1. SnAuSb (001) [P2_13], film thickness 13.3 Å: PBEsol surface energy 0.51 J/m²
2. SnPb3Se4 [P-1], neutral Sn-on-Se antisite defect (next to 5 Pb and 1 Sn), 32 atoms per supercell, pure elements as reference: LDA (remark: doubtful: it includes the strain energy of another functional's geometry) defect formation energy 2.05 eV
3. AmCl3 [P63/m], (0001) surface, 8.2 Å film: PBEsol (remark: doubtful) density of states within about 0.2 eV of the Fermi level 1.745 states/eV per atom, spin polarisation near the Fermi level 100 %
4. Ti5C4O (010) [Immm], film thickness 8.5 Å: MACE-MPA-0 (machine-learned potential) surface energy 2.01 J/m²
5. VNiPtSi3 [I212121]: PBEsol net moment 0.10 μB per atom
6. In5YLa4 (101) [P4/mmm], film thickness 11.2 Å: r²SCAN density of states within about 0.2 eV of the Fermi level 0.909 states/eV per atom
7. Al2YbGe2 [P-3m1], neutral Al interstitial, calculated in a cell of 30 atoms: HSE12s (remark: doubtful) density of states within about 0.4 eV of the Fermi level 0.154 states/eV per atom
8. La4SbAs2Te [P2/m], neutral Te vacancy defect, calculated in a cell of 32 atoms: HSE06 density of states within about 0.4 eV of the Fermi level 0.343 states/eV per atom